Relaxed structures from a DFT study of these cases:
- a 2-atom Fe cluster on bare Si(100), with buckled dimers (p(2×2))
- a single Fe adatom on bare Si(100), with buckled dimers (p(2×2))
- a 3-atom Fe cluster on bare Si(100), with buckled dimers (p(2×2))
- a 4-atom Fe cluster on bare Si(100), with buckled dimers (p(2×2))
- a 5-atom Fe cluster on bare Si(100), with buckled dimers (p(2×2))
- a 6-atom Fe cluster on bare Si(100), with buckled dimers (p(2×2))

They can include metastable forms and reference structures, such as a clean host or a free molecule. Learned potentials proposed many of the starting structures, and made any amorphous part.

A slab (Fe2H16Si56, net moment 8 μB), relaxed in PBEsol with the first 32 atoms held:
74
Lattice="10.8715 0 0 0 10.8715 0 0 0 27.7" pbc="T T F"
H 0.814 0.798 2.007
H 6.227 0.815 2
H 1.92 1.904 2.007
H 7.338 1.927 2
H 3.515 3.532 2.007
H 8.969 3.509 2
H 4.622 4.638 2.007
H 10.08 4.621 2
H 6.25 6.233 2.007
H 0.791 6.251 2
H 7.356 7.34 2.007
H 1.903 7.362 2
H 3.533 8.945 2
H 8.951 8.968 2.007
H 4.644 10.056 2
H 10.057 10.074 2.007
Si 0 0 2.928
Si 5.436 0 2.928
Si 2.718 2.718 2.928
Si 8.154 2.718 2.928
Si 0 5.436 2.928
Si 5.436 5.436 2.928
Si 2.718 8.154 2.928
Si 8.154 8.154 2.928
Si 4.077 1.359 4.287
Si 9.513 1.359 4.287
Si 1.359 4.077 4.287
Si 6.795 4.077 4.287
Si 4.077 6.795 4.287
Si 9.513 6.795 4.287
Si 1.359 9.513 4.287
Si 6.795 9.513 4.287
Si 5.473 2.678 5.632
Si 10.852 2.755 5.641
Si 8.185 5.416 5.632
Si 2.682 5.46 5.643
Si 0.03 8.113 5.648
Si 5.391 8.202 5.638
Si 2.728 10.868 5.646
Si 8.147 10.867 5.64
Si 1.361 1.388 6.937
Si 4.079 4.064 6.877
Si 6.792 6.811 6.866
Si 9.516 9.479 6.935
Si 6.808 1.33 7.06
Si 9.536 4.105 7.078
Si 1.343 6.778 7.112
Si 4.05 9.535 7.091
Si 5.427 5.453 8.149
Si 0.004 10.867 8.239
Si 2.722 2.765 8.26
Si 8.139 8.114 8.25
Si 8.2 2.683 8.407
Si 5.426 0.019 8.484
Si 2.696 8.166 8.483
Si 10.849 5.445 8.563
Si 6.745 4.135 9.543
Si 4.167 6.714 9.64
Si 9.672 1.381 9.742
Si 6.807 9.407 9.722
Si 4.045 1.487 9.764
Si 1.399 3.955 9.783
Si 9.427 6.933 9.813
Si 1.192 9.489 9.766
Si 8.886 10.171 10.441
Si 1.955 0.714 10.453
Si 7.514 6.01 10.94
Si 4.885 3.364 10.962
Si 3.12 5.064 10.99
Si 5.779 7.757 11.059
Si 0.431 2.304 11.204
Si 10.407 8.594 11.217
Fe 6.837 4.06 11.887
Fe 5.18 5.672 11.906

A slab (Fe2H16Si56, net moment 8 μB), relaxed in rev-vdW-DF2 with the first 32 atoms held:
74
Lattice="10.8715 0 0 0 10.8715 0 0 0 27.7" pbc="T T F"
H 0.814 0.798 2.007
H 6.227 0.815 2
H 1.92 1.904 2.007
H 7.338 1.927 2
H 3.515 3.532 2.007
H 8.969 3.509 2
H 4.622 4.638 2.007
H 10.08 4.621 2
H 6.25 6.233 2.007
H 0.791 6.251 2
H 7.356 7.34 2.007
H 1.903 7.362 2
H 3.533 8.945 2
H 8.951 8.968 2.007
H 4.644 10.056 2
H 10.057 10.074 2.007
Si 0 0 2.928
Si 5.436 0 2.928
Si 2.718 2.718 2.928
Si 8.154 2.718 2.928
Si 0 5.436 2.928
Si 5.436 5.436 2.928
Si 2.718 8.154 2.928
Si 8.154 8.154 2.928
Si 4.077 1.359 4.287
Si 9.513 1.359 4.287
Si 1.359 4.077 4.287
Si 6.795 4.077 4.287
Si 4.077 6.795 4.287
Si 9.513 6.795 4.287
Si 1.359 9.513 4.287
Si 6.795 9.513 4.287
Si 5.47 2.681 5.646
Si 8.183 5.417 5.647
Si 10.853 2.753 5.655
Si 2.685 5.458 5.657
Si 0.027 8.116 5.66
Si 5.396 8.197 5.652
Si 2.728 10.868 5.659
Si 8.146 10.869 5.654
Si 4.08 4.065 6.908
Si 6.791 6.808 6.9
Si 1.359 1.385 6.961
Si 9.516 9.484 6.959
Si 6.808 1.333 7.085
Si 9.534 4.101 7.104
Si 1.343 6.78 7.132
Si 4.052 9.533 7.111
Si 5.426 5.452 8.198
Si 2.72 2.763 8.295
Si 8.145 8.113 8.285
Si 0.002 10.869 8.279
Si 5.431 0.013 8.521
Si 8.193 2.688 8.453
Si 2.694 8.169 8.515
Si 10.855 5.441 8.595
Si 6.74 4.137 9.61
Si 4.16 6.719 9.69
Si 9.664 1.377 9.799
Si 4.042 1.48 9.81
Si 1.408 3.96 9.838
Si 6.816 9.405 9.775
Si 1.199 9.496 9.82
Si 9.434 6.927 9.857
Si 1.966 0.706 10.57
Si 8.878 10.179 10.558
Si 4.901 3.34 11.04
Si 7.539 5.988 11.016
Si 3.122 5.079 11.072
Si 5.771 7.756 11.124
Si 0.416 2.322 11.282
Si 10.425 8.573 11.295
Fe 6.856 4.041 12.009
Fe 5.185 5.672 12.048

A slab (Fe2H16Si56, net moment 5 μB), relaxed in PBEsol with the first 32 atoms held:
74
Lattice="10.8715 0 0 0 10.8715 0 0 0 27.7" pbc="T T F"
H 0.814 0.798 2.007
H 6.227 0.815 2
H 1.92 1.904 2.007
H 7.338 1.927 2
H 3.515 3.532 2.007
H 8.969 3.509 2
H 4.622 4.638 2.007
H 10.08 4.621 2
H 6.25 6.233 2.007
H 0.791 6.251 2
H 7.356 7.34 2.007
H 1.903 7.362 2
H 3.533 8.945 2
H 8.951 8.968 2.007
H 4.644 10.056 2
H 10.057 10.074 2.007
Si 0 0 2.928
Si 5.436 0 2.928
Si 2.718 2.718 2.928
Si 8.154 2.718 2.928
Si 0 5.436 2.928
Si 5.436 5.436 2.928
Si 2.718 8.154 2.928
Si 8.154 8.154 2.928
Si 4.077 1.359 4.287
Si 9.513 1.359 4.287
Si 1.359 4.077 4.287
Si 6.795 4.077 4.287
Si 4.077 6.795 4.287
Si 9.513 6.795 4.287
Si 1.359 9.513 4.287
Si 6.795 9.513 4.287
Si 8.155 0 5.62
Si 5.443 2.711 5.601
Si 10.833 2.755 5.647
Si 2.721 5.433 5.636
Si 0.094 8.06 5.619
Si 5.399 8.193 5.647
Si 8.159 5.441 5.658
Si 2.713 10.866 5.658
Si 9.578 9.448 6.836
Si 1.309 1.363 6.946
Si 4.095 4.06 6.93
Si 6.792 6.845 6.946
Si 6.772 1.382 7.009
Si 9.51 4.111 7.084
Si 1.409 6.745 7.098
Si 4.043 9.516 7.085
Si 2.719 2.702 8.239
Si 5.452 5.435 8.239
Si 8.167 8.218 8.257
Fe 8.208 10.818 8.262
Si 10.808 10.859 8.257
Si 8.156 2.709 8.457
Si 0.014 5.443 8.505
Si 2.711 8.14 8.505
Si 5.445 10.869 8.457
Si 4.114 1.5 9.737
Si 6.654 4.04 9.737
Si 9.556 6.999 9.742
Si 1.155 9.47 9.742
Si 9.654 1.45 9.81
Si 1.384 3.932 9.757
Si 4.222 6.77 9.757
Si 6.704 9.371 9.811
Fe 7.352 0.803 10.167
Si 2.036 0.665 10.351
Si 3.476 4.678 10.428
Si 7.489 6.118 10.351
Si 8.912 10.114 10.535
Si 0.529 2.252 11.209
Si 5.05 3.104 11.243
Si 5.902 7.625 11.209
Si 10.489 8.537 11.336

A slab (Fe2H16Si56, net moment 5 μB), relaxed in rev-vdW-DF2 with the first 32 atoms held:
74
Lattice="10.8715 0 0 0 10.8715 0 0 0 27.7" pbc="T T F"
H 0.814 0.798 2.007
H 6.227 0.815 2
H 1.92 1.904 2.007
H 7.338 1.927 2
H 3.515 3.532 2.007
H 8.969 3.509 2
H 4.622 4.638 2.007
H 10.08 4.621 2
H 6.25 6.233 2.007
H 0.791 6.251 2
H 7.356 7.34 2.007
H 1.903 7.362 2
H 3.533 8.945 2
H 8.951 8.968 2.007
H 4.644 10.056 2
H 10.057 10.074 2.007
Si 0 0 2.928
Si 5.436 0 2.928
Si 2.718 2.718 2.928
Si 8.154 2.718 2.928
Si 0 5.436 2.928
Si 5.436 5.436 2.928
Si 2.718 8.154 2.928
Si 8.154 8.154 2.928
Si 4.077 1.359 4.287
Si 9.513 1.359 4.287
Si 1.359 4.077 4.287
Si 6.795 4.077 4.287
Si 4.077 6.795 4.287
Si 9.513 6.795 4.287
Si 1.359 9.513 4.287
Si 6.795 9.513 4.287
Si 8.154 0 5.638
Si 5.443 2.711 5.619
Si 2.715 5.439 5.649
Si 0.079 8.075 5.641
Si 10.838 2.75 5.658
Si 8.162 5.441 5.669
Si 5.404 8.188 5.658
Si 2.713 10.863 5.669
Si 4.09 4.064 6.95
Si 9.567 9.459 6.89
Si 1.312 1.36 6.97
Si 6.774 1.38 7.039
Si 6.794 6.842 6.97
Si 9.518 4.11 7.102
Si 1.401 6.753 7.124
Si 4.044 9.507 7.102
Si 2.72 2.703 8.27
Si 5.451 5.434 8.27
Si 8.166 8.204 8.309
Si 10.822 10.86 8.309
Fe 8.183 10.843 8.373
Si 8.17 2.717 8.493
Si 0.018 5.437 8.546
Si 2.717 8.136 8.546
Si 5.437 10.855 8.493
Si 4.103 1.485 9.771
Si 1.397 3.928 9.811
Si 6.669 4.051 9.771
Si 4.226 6.757 9.812
Si 9.549 6.976 9.806
Si 1.178 9.477 9.806
Si 9.659 1.452 9.871
Si 6.702 9.367 9.871
Fe 7.34 0.815 10.325
Si 2.055 0.652 10.5
Si 7.502 6.099 10.5
Si 3.473 4.681 10.55
Si 8.895 10.13 10.699
Si 0.52 2.271 11.302
Si 5.084 3.07 11.287
Si 5.883 7.634 11.302
Si 10.512 8.513 11.402

A slab (Fe3H16Si56, net moment 12 μB), relaxed in r2SCAN+rVV10 with the first 32 atoms held:
75
Lattice="10.8715 0 0 0 10.8715 0 0 0 27.7" pbc="T T F"
H 0.814 0.798 2.007
H 6.227 0.815 2
H 1.92 1.904 2.007
H 7.338 1.927 2
H 3.515 3.532 2.007
H 8.969 3.509 2
H 4.622 4.638 2.007
H 10.08 4.621 2
H 6.25 6.233 2.007
H 0.791 6.251 2
H 7.356 7.34 2.007
H 1.903 7.362 2
H 3.533 8.945 2
H 8.951 8.968 2.007
H 4.644 10.056 2
H 10.057 10.074 2.007
Si 0 0 2.928
Si 5.436 0 2.928
Si 2.718 2.718 2.928
Si 8.154 2.718 2.928
Si 0 5.436 2.928
Si 5.436 5.436 2.928
Si 2.718 8.154 2.928
Si 8.154 8.154 2.928
Si 4.077 1.359 4.287
Si 9.513 1.359 4.287
Si 1.359 4.077 4.287
Si 6.795 4.077 4.287
Si 4.077 6.795 4.287
Si 9.513 6.795 4.287
Si 1.359 9.513 4.287
Si 6.795 9.513 4.287
Si 8.153 0.012 5.634
Si 5.452 2.713 5.634
Si 5.412 8.162 5.647
Si 2.722 10.853 5.648
Si 10.84 2.748 5.654
Si 8.179 5.408 5.654
Si 2.694 5.468 5.655
Si 0.036 8.125 5.655
Si 1.337 1.357 6.929
Si 4.092 4.1 6.927
Si 6.789 6.776 6.929
Si 9.539 9.524 6.927
Si 6.83 1.391 7.021
Si 9.531 4.099 7.109
Si 1.359 6.791 7.113
Si 4.002 9.441 7.07
Si 2.674 2.771 8.207
Si 8.207 8.11 8.208
Si 5.417 5.463 8.296
Si 0.027 10.853 8.296
Si 5.433 10.868 8.295
Si 8.163 2.727 8.5
Si 0.009 5.444 8.547
Si 2.684 8.12 8.58
Si 3.959 1.38 9.575
Si 6.816 9.396 9.576
Si 9.507 1.228 9.779
Si 1.54 4.096 9.801
Si 6.664 4.071 9.779
Si 4.086 6.644 9.829
Si 9.533 6.976 9.801
Si 1.208 9.521 9.829
Fe 6.345 0.912 10.478
Si 0.711 2.045 10.549
Si 7.481 6.147 10.548
Si 2.324 0.375 11.04
Si 4.876 3.129 11.036
Si 5.812 7.76 11.04
Si 8.565 10.313 11.037
Si 3.198 4.952 11.303
Si 10.388 8.634 11.302
Fe 4.527 0.904 11.955
Fe 6.342 9.963 11.953

A slab (Fe3H16Si56, net moment 8 μB), relaxed in r2SCAN+rVV10 with the first 32 atoms held:
75
Lattice="10.8715 0 0 0 10.8715 0 0 0 27.7" pbc="T T F"
H 0.814 0.798 2.007
H 6.227 0.815 2
H 1.92 1.904 2.007
H 7.338 1.927 2
H 3.515 3.532 2.007
H 8.969 3.509 2
H 4.622 4.638 2.007
H 10.08 4.621 2
H 6.25 6.233 2.007
H 0.791 6.251 2
H 7.356 7.34 2.007
H 1.903 7.362 2
H 3.533 8.945 2
H 8.951 8.968 2.007
H 4.644 10.056 2
H 10.057 10.074 2.007
Si 0 0 2.928
Si 5.436 0 2.928
Si 2.718 2.718 2.928
Si 8.154 2.718 2.928
Si 0 5.436 2.928
Si 5.436 5.436 2.928
Si 2.718 8.154 2.928
Si 8.154 8.154 2.928
Si 4.077 1.359 4.287
Si 9.513 1.359 4.287
Si 1.359 4.077 4.287
Si 6.795 4.077 4.287
Si 4.077 6.795 4.287
Si 9.513 6.795 4.287
Si 1.359 9.513 4.287
Si 6.795 9.513 4.287
Si 2.731 0.003 5.639
Si 8.122 0.028 5.649
Si 5.465 2.685 5.649
Si 10.843 2.751 5.646
Si 2.706 5.435 5.639
Si 8.178 5.415 5.646
Si 0.002 8.137 5.636
Si 5.427 8.175 5.644
Si 1.355 1.383 6.927
Si 4.075 4.046 6.929
Si 6.809 6.793 6.928
Si 9.485 9.507 6.923
Si 1.327 6.762 7.034
Si 6.803 1.368 7.115
Si 9.491 4.064 7.102
Si 4.124 9.577 7.052
Si 10.83 0.029 8.2
Si 5.469 5.388 8.212
Si 2.716 2.717 8.28
Si 2.732 8.158 8.305
Si 8.145 8.157 8.274
Si 5.457 0.032 8.546
Si 10.848 5.419 8.506
Si 8.152 2.717 8.553
Si 4.208 6.791 9.553
Si 1.337 9.637 9.577
Si 9.621 1.272 9.784
Si 3.986 1.443 9.8
Si 1.435 4.017 9.772
Si 6.718 4.183 9.8
Si 9.441 6.879 9.768
Si 6.859 9.421 9.792
Fe 1.742 7.174 10.35
Si 0.624 2.111 10.921
Si 4.828 3.348 10.916
Si 7.552 6.053 10.944
Si 8.77 10.262 10.905
Si 3.158 5.099 10.993
Si 10.504 8.6 10.999
Si 2.308 0.389 11.076
Si 5.804 7.752 11.073
Fe 3.58 7.27 11.898
Fe 1.797 9.045 11.89

A slab (Fe3H16Si56, net moment 6 μB), relaxed in r2SCAN+rVV10 with the first 32 atoms held:
75
Lattice="10.8715 0 0 0 10.8715 0 0 0 27.7" pbc="T T F"
H 0.814 0.798 2.007
H 6.227 0.815 2
H 1.92 1.904 2.007
H 7.338 1.927 2
H 3.515 3.532 2.007
H 8.969 3.509 2
H 4.622 4.638 2.007
H 10.08 4.621 2
H 6.25 6.233 2.007
H 0.791 6.251 2
H 7.356 7.34 2.007
H 1.903 7.362 2
H 3.533 8.945 2
H 8.951 8.968 2.007
H 4.644 10.056 2
H 10.057 10.074 2.007
Si 0 0 2.928
Si 5.436 0 2.928
Si 2.718 2.718 2.928
Si 8.154 2.718 2.928
Si 0 5.436 2.928
Si 5.436 5.436 2.928
Si 2.718 8.154 2.928
Si 8.154 8.154 2.928
Si 4.077 1.359 4.287
Si 9.513 1.359 4.287
Si 1.359 4.077 4.287
Si 6.795 4.077 4.287
Si 4.077 6.795 4.287
Si 9.513 6.795 4.287
Si 1.359 9.513 4.287
Si 6.795 9.513 4.287
Si 8.137 0.023 5.64
Si 5.478 2.68 5.629
Si 10.825 2.753 5.615
Si 2.689 5.477 5.63
Si 5.426 8.161 5.635
Si 2.736 10.837 5.646
Si 8.188 5.429 5.661
Si 0.017 8.12 5.702
Si 4.105 4.098 6.846
Si 1.284 1.337 6.864
Si 6.811 6.813 6.944
Si 9.445 9.488 6.959
Si 6.835 1.369 7.091
Si 9.582 4.117 7.096
Si 1.373 6.774 7.133
Si 4.067 9.448 7.062
Si 2.616 2.818 8.054
Si 5.502 5.351 8.201
Si 0.08 10.834 8.314
Si 5.402 10.855 8.392
Si 8.229 2.776 8.477
Si 2.778 8.072 8.528
Si 8.057 8.058 8.498
Si 0.048 5.431 8.591
Fe 8.766 10.226 9.062
Si 3.826 1.441 9.383
Si 4.266 6.63 9.739
Si 1.577 4.013 9.795
Si 6.856 4.215 9.754
Si 1.432 9.577 9.781
Si 9.674 1.379 9.856
Si 9.406 6.727 9.892
Si 6.718 9.761 10.094
Fe 7.261 1.307 10.27
Si 6.34 7.486 10.415
Si 10.124 8.912 10.444
Si 0.923 1.915 10.587
Si 5.209 2.88 10.836
Si 3.577 4.662 10.903
Fe 5.096 0.524 10.988
Si 2.565 0.313 11.12
Si 7.758 5.791 11.344
Si 8.702 10.586 11.458

A slab (Fe3H16Si56, net moment 6 μB), relaxed in r2SCAN+rVV10 with the first 32 atoms held:
75
Lattice="10.8715 0 0 0 10.8715 0 0 0 27.7" pbc="T T F"
H 0.814 0.798 2.007
H 6.227 0.815 2
H 1.92 1.904 2.007
H 7.338 1.927 2
H 3.515 3.532 2.007
H 8.969 3.509 2
H 4.622 4.638 2.007
H 10.08 4.621 2
H 6.25 6.233 2.007
H 0.791 6.251 2
H 7.356 7.34 2.007
H 1.903 7.362 2
H 3.533 8.945 2
H 8.951 8.968 2.007
H 4.644 10.056 2
H 10.057 10.074 2.007
Si 0 0 2.928
Si 5.436 0 2.928
Si 2.718 2.718 2.928
Si 8.154 2.718 2.928
Si 0 5.436 2.928
Si 5.436 5.436 2.928
Si 2.718 8.154 2.928
Si 8.154 8.154 2.928
Si 4.077 1.359 4.287
Si 9.513 1.359 4.287
Si 1.359 4.077 4.287
Si 6.795 4.077 4.287
Si 4.077 6.795 4.287
Si 9.513 6.795 4.287
Si 1.359 9.513 4.287
Si 6.795 9.513 4.287
Si 8.137 0.018 5.643
Si 5.461 2.686 5.632
Si 10.853 2.739 5.616
Si 8.181 5.444 5.639
Si 2.687 5.467 5.633
Si 5.436 8.159 5.649
Si 0.008 8.118 5.69
Si 2.736 10.846 5.659
Si 1.299 1.338 6.914
Si 4.045 4.043 6.867
Si 9.636 4.187 7.022
Si 6.791 6.777 6.962
Si 9.427 9.457 6.955
Si 6.828 1.382 7.067
Si 1.382 6.797 7.114
Si 4.101 9.484 7.075
Si 2.64 2.749 8.184
Si 5.413 5.351 8.189
Si 8.245 2.893 8.326
Si 0.005 10.808 8.265
Si 5.373 0.022 8.486
Si 8.016 8.021 8.529
Si 2.778 8.105 8.508
Si 0.114 5.422 8.573
Fe 8.694 10.184 9.094
Si 3.957 1.476 9.617
Fe 7.203 1.29 9.652
Si 9.625 1.44 9.696
Si 6.749 4.137 9.676
Si 4.172 6.612 9.738
Si 1.494 3.934 9.829
Si 9.484 6.734 9.846
Si 1.332 9.509 9.774
Si 6.662 9.829 10.23
Si 6.202 7.566 10.369
Si 1.933 0.739 10.493
Si 10.061 8.909 10.543
Si 5.198 2.896 11.032
Si 3.453 4.701 10.976
Si 7.666 5.858 11.056
Si 0.375 2.319 11.209
Si 8.655 10.708 11.38
Fe 6.561 0.979 11.793

A slab (Fe3H16Si56, net moment 8 μB), relaxed in r2SCAN+rVV10 with the first 32 atoms held:
75
Lattice="10.8715 0 0 0 10.8715 0 0 0 27.7" pbc="T T F"
H 0.814 0.798 2.007
H 6.227 0.815 2
H 1.92 1.904 2.007
H 7.338 1.927 2
H 3.515 3.532 2.007
H 8.969 3.509 2
H 4.622 4.638 2.007
H 10.08 4.621 2
H 6.25 6.233 2.007
H 0.791 6.251 2
H 7.356 7.34 2.007
H 1.903 7.362 2
H 3.533 8.945 2
H 8.951 8.968 2.007
H 4.644 10.056 2
H 10.057 10.074 2.007
Si 0 0 2.928
Si 5.436 0 2.928
Si 2.718 2.718 2.928
Si 8.154 2.718 2.928
Si 0 5.436 2.928
Si 5.436 5.436 2.928
Si 2.718 8.154 2.928
Si 8.154 8.154 2.928
Si 4.077 1.359 4.287
Si 9.513 1.359 4.287
Si 1.359 4.077 4.287
Si 6.795 4.077 4.287
Si 4.077 6.795 4.287
Si 9.513 6.795 4.287
Si 1.359 9.513 4.287
Si 6.795 9.513 4.287
Si 8.093 0.065 5.628
Si 5.451 2.707 5.643
Si 10.859 2.717 5.632
Si 2.719 5.444 5.613
Si 10.866 8.161 5.631
Si 2.764 10.813 5.618
Si 8.156 5.413 5.664
Si 5.492 8.141 5.726
Si 1.387 1.326 6.869
Si 4.096 4.1 6.927
Si 9.489 9.592 6.877
Si 9.495 4.041 7.049
Si 1.43 6.857 6.975
Si 6.746 1.374 7.109
Si 6.913 6.768 7.128
Si 4.083 9.502 7.086
Si 10.857 0.045 8.187
Si 2.711 2.698 8.173
Si 10.851 5.578 8.247
Si 5.371 5.456 8.333
Si 5.343 0.042 8.51
Si 2.722 8.145 8.481
Si 8.175 8.514 8.456
Si 8.069 2.732 8.56
Fe 8.752 6.303 9.023
Si 1.365 4.03 9.469
Si 1.075 9.405 9.626
Si 9.512 1.208 9.725
Si 3.795 1.328 9.767
Fe 9.859 4.12 9.843
Si 4.074 6.73 9.835
Si 6.626 4.169 9.896
Si 6.522 9.407 9.852
Si 9.947 8.189 10.214
Si 4.492 3.395 10.579
Si 8.585 10.098 10.686
Si 1.864 0.457 10.807
Si 0.338 2.257 11.029
Si 2.871 5.043 11.045
Si 7.35 6.129 11.018
Si 9.635 6.059 11.345
Si 5.617 7.777 11.303
Fe 0.584 4.475 11.687

A slab (Fe3H16Si56, net moment 4 μB), relaxed in r2SCAN+rVV10 with the first 32 atoms held:
75
Lattice="10.8715 0 0 0 10.8715 0 0 0 27.7" pbc="T T F"
H 0.814 0.798 2.007
H 6.227 0.815 2
H 1.92 1.904 2.007
H 7.338 1.927 2
H 3.515 3.532 2.007
H 8.969 3.509 2
H 4.622 4.638 2.007
H 10.08 4.621 2
H 6.25 6.233 2.007
H 0.791 6.251 2
H 7.356 7.34 2.007
H 1.903 7.362 2
H 3.533 8.945 2
H 8.951 8.968 2.007
H 4.644 10.056 2
H 10.057 10.074 2.007
Si 0 0 2.928
Si 5.436 0 2.928
Si 2.718 2.718 2.928
Si 8.154 2.718 2.928
Si 0 5.436 2.928
Si 5.436 5.436 2.928
Si 2.718 8.154 2.928
Si 8.154 8.154 2.928
Si 4.077 1.359 4.287
Si 9.513 1.359 4.287
Si 1.359 4.077 4.287
Si 6.795 4.077 4.287
Si 4.077 6.795 4.287
Si 9.513 6.795 4.287
Si 1.359 9.513 4.287
Si 6.795 9.513 4.287
Si 5.478 2.661 5.646
Si 2.69 5.447 5.636
Si 8.162 5.445 5.615
Si 5.442 8.142 5.604
Si 2.712 0.02 5.669
Si 8.14 0.018 5.658
Si 10.841 2.749 5.659
Si 0.034 8.116 5.657
Si 4.139 4.108 6.871
Si 6.853 6.859 6.919
Si 9.556 9.541 6.934
Si 1.384 1.456 6.992
Si 9.481 4.128 7.03
Si 4.16 9.481 7.005
Si 6.792 1.323 7.116
Si 1.333 6.723 7.097
Si 5.485 5.487 8.167
Si 8.169 8.224 8.271
Fe 2.505 10.433 8.255
Si 0.138 10.679 8.349
Si 8.174 2.748 8.415
Si 10.793 5.408 8.524
Si 2.721 8.045 8.454
Si 5.404 10.833 8.516
Si 3.051 3.195 8.688
Fe 1.491 1.61 9.236
Si 9.995 1.788 9.559
Si 6.666 4.075 9.673
Si 4.191 6.702 9.683
Si 3.779 1.167 9.819
Si 9.45 6.935 9.769
Si 6.717 9.316 9.792
Si 0.997 3.772 9.913
Si 1.402 9.273 9.999
Si 3.039 4.812 10.538
Si 7.365 6.148 10.481
Si 4.695 3.159 10.608
Fe 10.673 10.859 10.606
Si 8.702 10.07 10.759
Si 2.135 0.315 11.248
Si 5.754 7.656 11.218
Si 10.416 8.453 11.363
Si 0.486 2.1 11.576

A slab (Fe3H16Si56, net moment 6 μB), relaxed in PBEsol with the first 32 atoms held:
75
Lattice="10.8715 0 0 0 10.8715 0 0 0 27.7" pbc="T T F"
H 0.814 0.798 2.007
H 6.227 0.815 2
H 1.92 1.904 2.007
H 7.338 1.927 2
H 3.515 3.532 2.007
H 8.969 3.509 2
H 4.622 4.638 2.007
H 10.08 4.621 2
H 6.25 6.233 2.007
H 0.791 6.251 2
H 7.356 7.34 2.007
H 1.903 7.362 2
H 3.533 8.945 2
H 8.951 8.968 2.007
H 4.644 10.056 2
H 10.057 10.074 2.007
Si 0 0 2.928
Si 5.436 0 2.928
Si 2.718 2.718 2.928
Si 8.154 2.718 2.928
Si 0 5.436 2.928
Si 5.436 5.436 2.928
Si 2.718 8.154 2.928
Si 8.154 8.154 2.928
Si 4.077 1.359 4.287
Si 9.513 1.359 4.287
Si 1.359 4.077 4.287
Si 6.795 4.077 4.287
Si 4.077 6.795 4.287
Si 9.513 6.795 4.287
Si 1.359 9.513 4.287
Si 6.795 9.513 4.287
Si 8.132 0.026 5.643
Si 5.494 2.667 5.641
Si 10.819 2.755 5.599
Si 8.183 5.435 5.646
Si 2.694 5.474 5.629
Si 5.419 8.168 5.63
Si 2.744 10.831 5.645
Si 0.028 8.11 5.698
Si 1.246 1.303 6.833
Si 4.11 4.089 6.84
Si 6.794 6.807 6.928
Si 9.429 9.457 6.929
Si 6.865 1.375 7.127
Si 9.597 4.145 7.064
Si 1.385 6.77 7.134
Si 4.083 9.462 7.08
Si 2.544 2.838 7.989
Si 5.506 5.337 8.21
Si 0.057 10.794 8.296
Si 5.424 10.865 8.421
Si 8.28 2.821 8.464
Si 2.784 8.073 8.532
Si 8.033 8.058 8.469
Si 0.036 5.443 8.585
Fe 8.714 10.205 8.977
Si 3.722 1.46 9.341
Si 9.639 1.347 9.811
Si 1.521 3.967 9.781
Si 6.872 4.202 9.76
Si 4.25 6.606 9.75
Si 1.42 9.57 9.781
Fe 7.197 1.203 9.899
Si 9.365 6.717 9.883
Si 6.718 9.654 10.107
Si 6.368 7.364 10.42
Si 10.053 8.948 10.371
Si 0.951 1.8 10.503
Fe 5.125 0.489 10.718
Si 3.624 4.528 10.742
Si 5.233 2.79 10.775
Si 2.645 0.255 11.128
Si 7.793 5.719 11.39
Si 8.603 10.634 11.397

A slab (Fe3H16Si56, net moment 6 μB), relaxed in rev-vdW-DF2 with the first 32 atoms held:
75
Lattice="10.8715 0 0 0 10.8715 0 0 0 27.7" pbc="T T F"
H 0.814 0.798 2.007
H 6.227 0.815 2
H 1.92 1.904 2.007
H 7.338 1.927 2
H 3.515 3.532 2.007
H 8.969 3.509 2
H 4.622 4.638 2.007
H 10.08 4.621 2
H 6.25 6.233 2.007
H 0.791 6.251 2
H 7.356 7.34 2.007
H 1.903 7.362 2
H 3.533 8.945 2
H 8.951 8.968 2.007
H 4.644 10.056 2
H 10.057 10.074 2.007
Si 0 0 2.928
Si 5.436 0 2.928
Si 2.718 2.718 2.928
Si 8.154 2.718 2.928
Si 0 5.436 2.928
Si 5.436 5.436 2.928
Si 2.718 8.154 2.928
Si 8.154 8.154 2.928
Si 4.077 1.359 4.287
Si 9.513 1.359 4.287
Si 1.359 4.077 4.287
Si 6.795 4.077 4.287
Si 4.077 6.795 4.287
Si 9.513 6.795 4.287
Si 1.359 9.513 4.287
Si 6.795 9.513 4.287
Si 5.485 2.673 5.648
Si 10.821 2.754 5.615
Si 2.696 5.471 5.647
Si 5.422 8.167 5.644
Si 8.138 0.019 5.654
Si 8.184 5.436 5.662
Si 0.023 8.113 5.713
Si 2.741 10.834 5.659
Si 1.264 1.324 6.867
Si 4.11 4.089 6.879
Si 6.793 6.805 6.955
Si 9.438 9.469 6.969
Si 6.851 1.368 7.128
Si 9.595 4.138 7.093
Si 4.08 9.459 7.101
Si 1.384 6.773 7.159
Si 2.571 2.829 8.065
Si 5.504 5.343 8.253
Si 0.078 10.796 8.322
Si 8.258 2.805 8.485
Si 8.048 8.036 8.509
Si 5.427 10.856 8.458
Si 0.048 5.431 8.623
Si 2.792 8.069 8.57
Fe 8.745 10.185 9.064
Si 3.717 1.402 9.406
Si 9.664 1.358 9.835
Si 6.878 4.203 9.806
Si 4.242 6.592 9.808
Si 1.429 9.568 9.826
Si 1.557 3.993 9.85
Si 9.383 6.704 9.937
Fe 7.238 1.224 10.072
Si 6.723 9.657 10.126
Si 6.34 7.385 10.509
Si 10.081 8.926 10.464
Si 0.921 1.865 10.639
Fe 5.143 0.513 10.837
Si 5.2 2.832 10.815
Si 3.572 4.609 10.989
Si 2.607 0.258 11.222
Si 7.8 5.716 11.459
Si 8.627 10.639 11.499
